| formula | symmetry | case | functional | calculated Eg [eV] |
|---|---|---|---|---|
| Sb1 Sc1 Se2 Te1 | Cm, No. 8 | - | HISS+SOC | 1.26 |
| Nb2WMo6 | C2/m | (110) surface, 8.4 Å film | HSE03 | 0.00 |
| Cs2KInCl6 | Fm-3m | (110) surface, 15.4 Å film | PBEsol+D3(BJ) | 3.30 |
| CuAg3Cd2I8 | C2 | - | r²SCANh | 2.63 |
| YScCu intermetallic | I4mm, No. 107 | (110)-oriented surface, 7.0 Å film | SOGGA | 0.00 |
| mercury vanadium oxide (HgVO3) | P-1, No. 2 | free-standing 2D crystal, 2 layers | r²SCAN+rVV10 | 2.35 |
| Ti4CuBi2 intermetallic | I4/mcm, No. 140 | - | HSE06 | 0.00 |
| ZrTiPd2 intermetallic | - | thin (110)-oriented layer, about 13 Å thick (on the ordered crystal's own axes), with Zn for the outermost Pd | PBEsol | 0.00 |
| thallium cadmium iodide (Tl3Cd2I7) | Pbam, No. 55 | (010)-oriented surface, 14.7 Å film | r2SCAN | 2.49 |
| NpTe | Fm-3m | - | PBEsol | 0.00 |
| Mg4CuZn intermetallic | - | thin (100)-oriented layer, about 13 Å thick, with In for the outermost Mg | optPBE-vdW | 0.00 |
| indium bismuth telluride (In3BiTe4) | I4/mmm, No. 139 | - | HISS | 0.00 |